1. monoclinic HfO2 (P21/c), In on Hf's site next to interstitial H, net spin 1 μB at charge -1 and 0 μB at charge -2, in a metastable form at charge -1: r²SCAN (remark: one charge is never the lowest (negative U); the pair isn't bound at some charges; the host also self-traps holes; such barriers missed their lab check, and real ones can be far lower) ΔEb for h⁺ capture (Marcus), initial charge state -2 0.02 eV